With hybrid DFT (HSE06), we obtain for a Ba dopant on an Ac site in K2AcBiSe4 (space group No. 10) (site fraction 1/4) a calculated widest DOS gap near the Fermi level EF of 2.179 eV and a calculated energy separation between the highest filled and lowest empty states of 0.000 eV.
Calculations on AuCuAg2 (space group No. 123) with HISS yield a V/N of 16 Å^3/atom.
Calculations on a Bi dopant on a Sn site in Zn2SnSiN4 (space group No. 82) (site fraction 1/5) with DFT-PBEsol yield a ΔE_sub of 2.7 eV.
Calculations on Cs2Rh2Se3S (space group No. 8) with hybrid DFT (HSE06) yield a V/N of 24 Å^3/atom.
Calculations on a FeRh2In(1 1 0) slab (space group No. 225) (t_film = 8.7 Å) with DFT-PBEsol yield a DOS near EF (about ±0.2 eV) of 0.547 states/eV per atom, a spin polarisation in the vicinity of the Fermi level of -47.10 % and a maximum atom-resolved spin moment of 3.259 μ_B.
With DFT-PBEsol, we obtain for a Rh2Co5(11-20) slab (space group No. 166) (t_film = 6.4 Å) an electron work function of 4.6 eV.
Calculations on a neutral Co vacancy (next to 11 Co and 1 Pd) in Co8Pd (space group No. 139) (Pd-rich environment, 27 atoms per supercell) with DFT-PBEsol yield an E_f of 2.0 eV.
Calculations on Ni6Cu3Sn2Sb (space group No. 164) with DFT (r2SCAN) yield a DOS near EF (about ±0.4 eV) of 0.519 states/eV per atom.